DFT results

Formula	Space group	Method	Formation energy from the elements [eV per atom]
La2Ni3Ge	P-6m2	r²SCAN	-0.50